Simulation summary

Sc₃As₂S in Immm, (010)-oriented surface, thickness t = 5.3 Å by DFT (LDA) => density of states within about 0.2 eV of the Fermi energy 0.387 states/eV per atom